Relaxed structures from a DFT study of a Ga dangling bond (backed by three As) near the interface of HfO2 on GaAs(110)

They can include metastable forms and reference structures, such as a clean host or a free molecule. Learned potentials proposed many of the starting structures, and made any amorphous part.

A reaction's end (As48Ga48H5Hf39O78, charge +1), relaxed in HSE06:
218
Lattice="11.3358 0 0 0 12.0234 0 -0.0142 0.5917 27.5038" pbc="T T T"
Ga 8.211 2.259 0.12
As 1.248 0.102 0.304
As 6.902 4.362 0.29
Ga 2.828 2.042 0.433
As 1.314 4.032 0.434
Ga 8.688 10.37 0.469
Ga 8.498 6.16 0.63
As 7.33 8.314 0.647
Ga 2.658 10.15 0.577
As 1.297 8.072 0.726
Ga 2.625 6.014 0.8
Ga 5.839 0.185 2.189
As 9.809 2.173 2.193
Ga 0.011 0.228 2.399
As 4.292 2.115 2.412
Ga 5.652 4.168 2.411
As 4.305 10.242 2.374
Ga 11.297 4.085 2.458
As 4.316 6.202 2.502
Ga 5.69 8.238 2.495
As 9.955 10.249 2.539
As 9.946 6.139 2.562
Ga 11.244 8.199 2.7
As 7.069 0.171 4.34
Ga 8.505 2.156 4.296
As 1.425 0.214 4.422
Ga 2.909 2.162 4.436
As 7.073 4.147 4.416
As 1.456 4.153 4.404
Ga 2.859 10.242 4.398
Ga 2.848 6.185 4.479
Ga 8.461 6.156 4.497
As 7.095 8.197 4.487
Ga 8.485 10.222 4.476
As 1.464 8.209 4.55
As 9.915 2.185 6.331
Ga 0.009 0.196 6.44
Ga 5.676 0.179 6.356
Ga 0.014 4.178 6.386
Ga 5.675 4.172 6.436
As 4.244 10.212 6.426
As 9.941 10.203 6.446
As 4.265 2.173 6.466
As 4.272 6.184 6.476
As 9.926 6.183 6.457
Ga 0.006 8.194 6.518
Ga 5.659 8.207 6.461
Ga 8.5 2.19 8.339
As 1.448 4.195 8.37
As 7.076 4.186 8.45
Ga 8.496 6.192 8.445
Ga 2.823 10.219 8.437
Ga 8.523 10.196 8.428
As 7.098 12.193 8.353
As 1.404 0.191 8.478
Ga 2.834 2.176 8.455
Ga 2.859 6.193 8.48
As 1.444 8.186 8.501
As 7.082 8.209 8.458
As 9.971 2.217 10.319
Ga 5.643 12.207 10.319
Ga 0.066 4.206 10.358
Ga 5.611 4.188 10.435
As 9.928 6.176 10.437
Ga 5.621 8.24 10.428
As 10.017 10.169 10.399
As 4.216 2.167 10.478
As 4.239 6.217 10.517
Ga 0.052 8.138 10.513
As 4.178 10.228 10.47
Ga 0.017 12.229 10.523
Ga 8.48 2.302 12.217
As 7.252 12.216 12.177
As 1.526 4.178 12.329
Ga 8.37 6.223 12.32
Ga 8.503 10.139 12.264
As 7.009 4.207 12.437
As 7.006 8.234 12.427
Ga 2.743 10.219 12.515
Ga 2.917 2.139 12.593
As 1.433 8.13 12.581
As 1.353 12.24 12.647
Ga 2.971 6.155 12.657
Ga 5.703 12.093 13.951
Ga -0.002 4.523 14.141
As 9.974 2.403 14.197
As 9.626 6.221 14.396
As 4.171 10.236 14.425
As 9.932 10.238 14.352
Ga 5.699 4.168 14.544
Ga 11.184 8.078 14.45
Ga 5.661 8.255 14.507
Ga 11.157 0.352 14.644
As 4.364 2.055 14.569
As 4.305 6.198 14.756
H 8.943 2.451 15.3
H 8.794 10.128 15.342
O 1.148 5.132 15.411
O 6.536 11.673 15.6
H 6.652 8.477 15.701
O 7.026 4.139 15.973
O 0.393 8.051 16.322
O 0.081 0.732 16.515
Hf 4.37 11.945 16.627
Hf 8.33 5.629 16.753
Hf 1.593 6.262 16.852
O 8.691 7.901 17.214
O 9.058 3.832 17.329
O 6.542 6.317 17.446
Hf 10.285 9.032 17.424
Hf 7.233 11.629 17.41
O 3.082 1.21 17.471
O 5.861 1.206 17.463
O 2.734 10.775 17.502
Hf 6.928 2.879 17.635
O 8.538 1.328 17.704
Hf 10.387 2.355 17.678
O 2.904 4.926 17.705
O 3.241 7.5 17.659
O 9.012 10.674 17.733
O 5.37 10.533 17.774
O 5.1 3.798 17.866
Hf 4.651 5.952 18.03
O 0.244 5.56 18.054
Hf 1.311 12.224 18.076
O 1.088 2.473 18.209
Hf 3.22 3.033 18.399
Hf 3.71 9.315 18.499
O 0.037 10.435 18.725
O 8.736 5.974 18.752
Hf 7.43 7.575 18.948
O 10.83 0.947 19.134
O 10.652 7.946 19.091
O 5.293 7.766 19.241
O 7.289 11.778 19.498
Hf 9.361 11.683 19.592
O 7.162 3.221 19.671
O 10.43 3.476 19.681
Hf 10.56 5.911 19.667
O 2.157 9.101 19.888
O 7.722 9.291 19.861
O 1.952 0.693 19.993
O 4.35 2.153 20.046
O 4.93 5.239 19.99
O 2.256 3.765 20.055
O 4.234 10.354 20.23
Hf 0.175 9.164 20.436
Hf 0.735 2.417 20.455
Hf 6.303 10.473 20.67
O 7.259 6.832 20.84
Hf 8.78 3.385 20.943
O 8.967 1.243 20.965
Hf 5.536 3.457 20.987
O 0.675 6.382 21.056
O 10.134 10.611 21.113
O 9.405 5.279 21.238
Hf 3.511 0.597 21.256
Hf 5.269 6.799 21.276
O 3.3 7.069 21.455
Hf 2.276 5.166 21.581
O 5.445 12.104 21.61
O 10.075 8.057 21.702
Hf 3.142 9.164 21.764
O 5.305 8.823 21.893
O 0.178 1.285 22.093
O 0.906 3.693 22.122
O 7.226 4.324 22.126
O 4.117 4.282 22.253
O 1.161 8.912 22.262
O 7.532 10.834 22.356
O 2.904 1.871 22.59
Hf 8.175 6.249 22.602
O 3.072 11.065 22.569
O 5.93 2.311 22.718
Hf 9.203 9.571 22.77
Hf 9.681 0.885 22.869
O 9.319 2.974 22.857
Hf 0.204 7.24 23.091
O 5.887 6.5 23.19
O 1.787 5.893 23.394
O 7.753 8.256 23.352
Hf 6.262 12.268 23.416
O 9.989 6.05 23.63
Hf 0.956 2.408 23.759
O 10.031 11.138 23.813
Hf 5.814 8.644 23.931
O 7.919 1.126 24.043
Hf 4.231 3.034 23.976
Hf 7.61 3.17 24.031
O 3.542 8.837 23.956
O 10.263 8.591 24.2
O 5.545 10.599 24.313
O 4.595 0.946 24.49
O 7.818 5.31 24.493
O 10.723 1.437 24.613
Hf 3.422 11.372 24.568
O 1.725 12.43 24.672
O 2.43 3.213 24.842
O 4.014 5.03 24.8
O 0.188 4.223 24.9
O 5.928 3.525 25.021
Hf 5.822 5.67 25.214
O 0.886 7.271 25.18
Hf 2.038 5.243 25.301
O 0.961 9.866 25.346
Hf 9.823 5.083 25.394
Hf 11.312 11.663 25.411
O 5.694 7.609 25.569
Hf 2.551 8.533 25.684
O 8.824 3.367 25.795
Hf 10.737 8.57 26.107
O 3.419 10.308 26.32
O 3.113 6.762 26.427
O 9.739 6.78 26.577
O 10.011 10.425 26.603
H 3.884 2.615 26.789
H 6.415 8.859 26.957
As 7.028 0.7 27.494
